Computed values

DFT (r2SCAN) gives the VGd₂O₂Se₂ (0001) surface in R3̄m, no. 166 (differently terminated) (remark: may be polar) a surface energy of 1.71 J/m².
r²SCAN+rVV10 gives Pd₆Ge₂Te in P6̄2c, no. 190 a magnetic moment of 0.00 μB per atom.
DFT (r2SCAN) gives the (11-20) surface of NaSc6OsBr12 in R-3 an adsorption energy of CO by the try's functional of -0.51 eV and a length of the adsorbed CO's bond of 1.123 Å.
DFT (r2SCAN) predicts that the iridium copper boride Ir₂CuB in P6̄m2, no. 187 has a formation energy of -0.14 eV per atom.
r²SCAN+rVV10 predicts that ordered Mg₀.₂Cd₀.₈O in R3̄m, no. 166 has a magnetic moment of 0.00 μB per atom.
r²SCAN, against HSE06's band edges gives interstitial H in Ga3Al4SbAs4P2 in Imm2 a defect's donor level, below the conduction-band bottom of 1.07 eV, a defect's acceptor level, above the valence-band top of 0.07 eV, a defect's deepest level, from the nearer band edge of 0.07 eV and a formation energy of interstitial H⁺ at the valence-band top, from H2 gas of 1.84 eV.
DFT (r2SCAN) predicts that Si₉N₁₁ in P6/m, no. 175 has a calculated band gap of 2.87 eV.
DFT (r2SCAN) gives aphthitalite (tripotassium sodium disulfate) (face: (1 1 2)) a mean surface energy of the equilibrium shape of 0.39 J/m², a share of the equilibrium shape on its main form of face of 36 %, a flatness of the equilibrium shape of 1, an elongation of the equilibrium shape of 1.05, a sphericity of the equilibrium shape of 0.94 and a formation energy of a 5 nm particle of -1.987 eV per atom.
DFT (r2SCAN) gives the rhodium gallium arsenide Rh₃GaAs in P4/nmm, no. 129 a volume of 14.8 Å³ per atom.
r²SCAN+rVV10 gives lead disulfide in P3̄m1, no. 164 a density of 6.18 g/cm³, an energy above competing phases of 359 meV/atom and a cohesive energy of 3.17 eV/atom.
DFT (PBEsol) predicts that zircon-type hafnium(IV) silicate has a density of 6.95 g/cm³ and an energy above competing phases of -36 meV/atom. In experiments on it, the density is 6.97 g/cm³ (hafnon (zircon type)).
DFT (r2SCAN) predicts that ScPtP in F-43m has a volume of 18.0 Å³ per atom.
r²SCAN+rVV10 gives the Sn₂YLuBaSe (001) surface in Pmmn, no. 59 a surface energy of 0.44 J/m².
DFT (r2SCAN) gives Ti2PN in P63/mmc a shear modulus of 140 GPa and a Young's modulus of 344 GPa.
r²SCAN+rVV10 predicts that the (0001) surface plane of cobalt gallium rhodium telluride Co₂Ga₂Rh₃Te₈ in P3̄m1, no. 164 has a surface energy of 0.16 J/m².
DFT (r2SCAN) predicts that the nickel zinc tin germanide Ni₁₂Zn₉Sn₂Ge in P3̄m1, no. 164 has a formation energy of -0.20 eV per atom.